Calculated properties

H2CuFe2As2O10 (space group P-1), arsenic-site tin, 1 in every 4 substituted
functional: r2SCAN meta-GGA
remark: not the ground state
unit-cell parameter a: 5.186 angstrom
unit-cell edge length b: 5.291 angstrom
c: 7.593 angstrom
mean dopant-site bond length (CN = 4): 1.949 angstrom
relative change in volume per atom: 1.525 %

Ga4YbMg (space group P-6m2)
functional: SevenNet-0 (machine-learned potential)
V/N: 19.8 Å³/atom